Simulation summary

compound  symmetry  method  mass per unit volume [g/cm^3]  formation energy ΔEcp relative to the most competing phases [meV per atom]  cohesive energy (E_coh) [eV per atom]
In4SbAs3  P-43m  r²SCAN+rVV10  5.63  18  3.12